rhombohedral AlLaO₃, Ge_Al center; DD-RSH-CAM (remark: r2SCAN misplaces the host's 4f levels; a lower state may be missing; the host's gap may be too wide; this method missed its lab check); transition level above valence band (+1/-1): 6.27 eV; transition level below conduction band (+1/-1): 0.15 eV
iridium oxide IrO₂ (P4₂/mnm, #136), vacancy-mediated migration of Be, Ir-site substitutional–vacancy pair, vacancy also on the Ir site; r2SCAN meta-GGA (remark: a structure wasn't relaxed in its final electronic state); Bader charge of Be (in the lowest state): 1.79 e; magnetic moment of Be (in the lowest state): 0 μB; relaxation volume (in the lowest state): -10.1 Å³; shortest Be-O distance (in the lowest state): 1.65 Å
Si vacancy with added 2 H near the interface of HfO2/SiO2 on Si0.75Ge0.25(001) strained to Si, 3.1 Å into the Si₀.₇₅Ge₀.₂₅ from interface 1, its upper (001) face against SiO₂; HSE06 hybrid DFT (remark: one site in one model; the defect moves or rebonds away from this site; not checked against measurements); binding energy (positive if bound) relative to 2 free H atoms (charge -2 before and after): 5.21 eV; binding energy (positive if bound) relative to 2 free H atoms (Fermi level at mid-gap of Si0.75Ge0.25): 6.19 eV; binding energy (positive if bound) relative to 2 free H atoms (Fermi level at the CBM of Si0.75Ge0.25): 5.47 eV
aluminum nitride AlN, nearest-neighbor Be_Al–S_N pair, q = +1, S = 1/2, approximate Cs symmetry; HSE06 hybrid DFT; net spin on all the Al atoms: 0.01 electrons; net spin on all the Be atoms: 0.01 electrons; net spin on all the N atoms: 0.95 electrons; net spin on all the S atoms: 0.04 electrons
TiF₄ + GeH₃ → TiF₃ + GeH₃F (abstraction, gas phase); transition-state theory with Eckart tunneling on ωB97M-V//ωB97X-D3(BJ) (remark: not checked against measurements); log10 of the reaction probability per collision (100 °C, high-pressure limit): -9.3; log10 of the reaction probability per collision (200 °C, high-pressure limit): -8.1; log10 of the reaction probability per collision (300 °C, high-pressure limit): -7.3; log10 of the reaction probability per collision (400 °C, high-pressure limit): -6.7
a-Ga-Zn-O (cation ratio Ga:Zn = 1:1), O atom (neighbours Ga at 1.92 Å (which has 4 O), Zn at 2.00 Å (4 O), Zn at 2.01 Å (4 O), Zn at 2.15 Å (4 O); 3.04 Å from the defect) at an O vacancy (charge 0; the missing O was bonded to 2 Ga and 1 Zn; nearest metals Ga at 1.7 Å, Zn at 1.9 Å, Ga at 2.9 Å, Ga at 3.0 Å and Ga at 3.6 Å), 1 eV broadening applied, energy calibrant: measured ZnO peak; LAK with a full core hole on r²SCAN geometries (remark: not checked against measurements; a learned potential made the glass; includes a lasting rearrangement of the glass); peak cross-section of the O K-edge absorption (1st of 3 peaks): 1.17 Mb; peak cross-section of the O K-edge absorption (2nd of 3 peaks): 1.12 Mb; peak cross-section of the O K-edge absorption (3rd of 3 peaks): 0.45 Mb
Ca adatom on free-standing single-layer hexagonal BN with a four-atom vacancy (one N plus its three nearest neighbours) whose 6 rim atoms are singly H-terminated; r²SCAN+rVV10 (remark: this method missed its lab check); binding energy (at its deepest site, against the free atom, positive if bound): 0.33 eV; energy relative to the free atom (at the transition state for passing through): 0.79 eV; energy relative to bulk Ca (at its deepest site): 1.91 eV; energy relative to bulk Ca (at the transition state for passing through): 3.02 eV; energy relative to an adatom on the pristine sheet (at its deepest site): -0.13 eV; energy relative to an adatom on the pristine sheet (at the transition state for passing through): 0.98 eV
the reaction Ni(CH2CHCH2)2* → Ni(CH2CHCH2)(CH2CCH2)* + H* on Ni-terminated δ-Ni2Si(100) (axes b < a < c) precovered with 2.9 N(CH3)2 per nm², 1.05 nm² cell; RPBE//rev-vdW-DF2 (remark: the layer rearranges into a higher form than its reference, and a lower one may exist; an adsorbed state may be short-lived; the reactant is unbound in this method, so this means little); activation barrier from the adsorbed reactant: 0.95 eV
one Sr atom on free-standing monolayer 1H-MoS2 with a 21.8° tilt boundary of pentagons and heptagons, with S-S bonds, where it lands; r²SCAN+rVV10; Bader charge of Sr: 1.58 e; shortest Sr-S distance: 2.79 Å
amorphous Ga-Zn oxide (Ga:Zn = 1:2), O atom (bonded to 1 Ga and 2 Zn; 3.20 Å from the defect) at an O vacancy with one H 4.0 Å away (charge -1; as H on metal; the missing O was bonded to 1 Ga and 2 Zn; the metals nearest to the vacant site are Zn at 1.4 Å, Zn at 1.7 Å, Ga at 2.1 Å, Ga at 3.1 Å and Zn at 3.2 Å); LAK on r²SCAN geometries (remark: such values missed their lab check; a learned potential made the glass; metals trap two of the electrons, and in HSE06 such forms are almost never as stable as charge +1); quadrupole coupling C_Q of ¹⁷O: 5.99 MHz
zinc blende AlN with In on 8.33% of the cation sites and La on 8.33% of the cation sites, stress-free, one quasi-random Al40In4La4N48 cell; r²SCAN+rVV10 (remark: not checked against measurements); lattice constant a: 4.512 Å
scandium nitride ScN (Fm3̄m, #225), stretched along [100], otherwise unconstrained; r2SCAN meta-GGA (remark: not checked against measurements; in r2SCAN an instability sets in before the peak); engineering tensile strain at the peak stress: 20 %